First-principles data

At the r2SCAN level, orthorhombic Ta2Ni3PdAu2 (I212121) shows a DOS within ~0.4 eV of E_F of 0.634 states/eV per atom and an energy relative to the ordered C222 structure of -25.08 meV/atom.